Computed values

Q: What does r2SCAN give for interstitial As in diamond-cubic Ge [Fd-3m] (charge -1)?
A: The As–Ge distance to the 2 nearest Ge neighbors is 2.38 Å, the d(As–Ge) for the 3rd nearest Ge atom is 2.40 Å, the distance between As and its 4th closest Ge neighbour is 3.08 Å, the distance between As and its 5th closest Ge neighbour is 3.13 Å and the distance between As and its 6th closest Ge neighbour is 3.20 Å.